First-principles data

formula & case & functional & remark & molecular adsorption energy (negative if bound) [eV] \\
\hline
a-SiO$_2$ with a surface OH coverage of 4.1 per nm² & HfCl4 adsorbed on a full inhibitor layer of (dimethylamino)dimethyl(3,3,3-trifluoropropyl)silane (bound by SiMe2(C2H4CF3)(NMe2) + H* → SiC5H10F3* + C2H7N; 2.1 per nm²), less one molecule per cell,, 1.45 nm² periodic slab model & r2SCAN+rVV10 & not checked against measurements; one patch of a glass that a learned potential made; the slab has a lower form & -0.92 \\
amorphous HfO2 with 6.7 OH per nm², carrying the product of O-H* + Ru(PhEt)(Et-chd) → O-Ru(PhEt)(Et-chd·H)* & H2 adsorbed, 1.19 nm² cell & HSE06-D3(BJ)//r2SCAN+rVV10 & not checked against measurements; one patch of a glass that a learned potential made; the precursor's own reaction is doubtful & -0.18 \\
amorphous MoO3 with 4.1 OH per nm² (a model of molybdenum's native oxide) & MoO2Cl2 adsorbed on a full inhibitor layer of acetic acid (bound by AcOH + OH* → C2H3O2* + H2O; 4.1 per nm²), 1.46 nm² cell & rev-vdW-DF2//r2SCAN+rVV10 & not checked against measurements; a structure isn't fully relaxed; one patch of a glass that a learned potential made; the reference layer relaxed to a lower form & -0.60 \\
clean Pt(111) surface & HfCl4 adsorbed on a full inhibitor layer of butanal (bound by butanal → C4H7O* + ½ H2; 5.4 per nm²), 1.67 nm² periodic slab model & r2SCAN+rVV10 & not checked against measurements; the adsorbed precursor has a lower state, perhaps behind a barrier; the reference layer relaxed to a lower form & -0.40 \\